{"compound": "Rb4HBr2Cl", "space_group": "P2/m", "method": "r2SCAN+rVV10", "hole mass (along b) [m_e]": 3.5, "hole mass (at 6° from [10−1]) [m_e]": 46}